Simulation summary

Crystal & Method & Shortest Nb-C distance (centre to ligand) [Å] & Longest Nb-C distance (centre to ligand) [Å] & Intrinsic atomic orbital charge on the central Nb [e] & Bader charge on the central Nb [e] \\
\hline
gaseous NbMe5 & PBE0-D3(BJ) & 2.141 & 2.163 & 1.47 & 2.15 \\